Q: What does r²SCAN give for titanium tantalum vanadium silicide (Ti₂TaVSi₈) in C222 (remark: doubtful: it includes the strain energy of another functional's geometry)?
A: The energy relative to the composition-weighted average of TiVSi₄ and TiTaSi₄ in their F222 forms is 2.213 meV atom⁻¹.